First-principles data

[rigid-ion Morse (force field)] SnSiO4 (Cmmm), +3.6% shear strain between [100] and [001]: strain energy = 10.39 meV per atom, shear stress τ = 9.165 GPa